Computed values

Q: What does r²SCAN+rVV10 give for tetragonal MgAg2SnSe4 in I-42m (biaxially strained by +1% in the (100) plane)?
A: The computed band gap Eg is 0.42 eV.